Task: estimate the GW (G0W0@HSE06) result for SeS2 [P1].
Answer: theoretical widest band gap in the vicinity of the Fermi level 3.154 eV and theoretical HOMO-LUMO energy gap ΔE_HL 3.154 eV

Task: estimate the HSE06 result for O substituting for F (site 4 of 6) in InCrBF6 [P1] (4.17% O).
Answer: theoretical widest band gap in the vicinity of the Fermi level 1.573 eV, theoretical HOMO-LUMO energy gap ΔE_HL 1.100 eV, net spin magnetization integrated over the cell 15 μ_B and maximum spin magnetic moment on a single atom 3.687 μ_B

Task: estimate the DD-r2SCANH result for a P-for-As substitution in BaTiAs2O8 [P-3] (sublattice concentration 1/6).
Answer: theoretical widest band gap in the vicinity of the Fermi level 5.905 eV and theoretical HOMO-LUMO energy gap ΔE_HL 5.905 eV

Task: estimate the HSE06 result for a neutral Bi vacancy defect (site 1 of 2) in CsRbMg2Bi2 [P4mm] (cell size N_atoms = 24) (remark: doubtful: a hybrid seldom loses a moment, so this one has probably kept a false state from its start).
Answer: theoretical widest band gap in the vicinity of the Fermi level 0.651 eV, theoretical HOMO-LUMO energy gap ΔE_HL 0.000 eV, net spin magnetization integrated over the cell 0.000 μ_B and maximum spin magnetic moment on a single atom 0.000 μ_B